First-principles data

| Formula | Space group | Case | Method | Remark | Ag nearest-neighbour distance at the dislocation core (q = -1) [Å] | Loewdin partial charge of the silver atom at the dislocation core, for overall defect charge -1 [e] | Distance of the lowest-energy site from the dislocation core centre, charge state -1 [Å] | ΔV/V (Voronoi) of its most favorable site in the clean core (q = -1) [%] |
|---|---|---|---|---|---|---|---|---|
| Si | Fd-3m | Ag_Si at a Lomer edge dislocation, Burgers vector 1/2⟨110⟩, line along ⟨110⟩, glide plane (001), core structure: 5/7 ring, one defect per 15.4 Å of line | r2SCAN | the crystal between the cell's cores is strongly sheared | 2.53 | 0.67 | 2.9 | 20.7 |